Calculated properties

crystal	system	theory	remark	result
H at an interstitial site in low-density amorphous InGaZnO$_4$, ρ = 5.53 g cm⁻³	168-atom sample no. 3, Fermi level at the conduction band minimum, against ½H2	r2SCAN meta-GGA	a learned potential made the glass; not checked against measurements	ΔE$_f$ of the most stable configuration among the sites, q = +1 -1.19 eV; minimum formation energy across sites in the -1 charge state, excluding non-hydride configurations at -1 0.69 eV
bare (001) surface of C54-TiSi$_2$	Cl atom (bonded to Hf) of intact adsorbed HfCl4, coverage 0.64 per nm²	r2SCAN ΔSCF on r2SCAN+rVV10 geometries	not checked against measurements; the thin slab distorts; the surface is metastable, as it has a lower form; partly dissociated, with a bond stretched by over 18%	Cl 2p3/2 binding energy shift relative to Cl bonded to Hf in gas-phase HfCl$_4$ (work function of the adsorbate-free surface added) -3.96 eV; Cl 2p3/2 BE shift, initial-state part (adsorbate-free surface WF added, reference: Cl bonded to Hf in gas-phase HfCl$_4$) -1.91 eV; screening term in ΔE$_B$(Cl 2p3/2) relative to Hf-bound Cl in HfCl$_4$(g), with the adsorbate-free work function φ added to the Fermi-referenced E$_B$ -2.05 eV